{"compound": "BaLaAgO3", "space_group": "P21/m", "system": "electrons", "method": "HSE06+SOC", "peak τ-scaled power factor σS²/τ at 300 K under the constraint abs(S) ≥ 100 μV K⁻¹ [×10¹⁰ W/(m K² s)]": 7.1}